LiYRhP (F-43m) was studied in PET-MAD-S 1.6 (machine-learned potential) (remark: without LO-TO splitting), where its ω_max(Γ) equals 319 cm-1.